DFT results

crystal & case & functional & remark & quadrupole coupling C_Q of ¹⁷O [MHz] \\
\hline
glassy InGaZnO4 & O atom (bonded to 2 In and 2 Ga; 3.28 Å from the defect) at an O vacancy (charge +2; the missing O was bonded to 1 In, 1 Ga and 2 Zn; nearest metals Zn at 1.9 Å, Ga at 2.1 Å, Zn at 2.5 Å, In at 3.0 Å and Ga at 3.1 Å) & HSE06 on r2SCAN geometries & such values missed their lab check; a learned potential made the glass; the sign means little, as η is near 1 & 3.31 \\